Calculated properties

r2SCAN predicts that Cs2CuVSe4 (Fddd) has a decomposition energy for Se(s) loss of 1.06 eV per Se atom and a mass fraction released as Se in the first step of 11.3 %.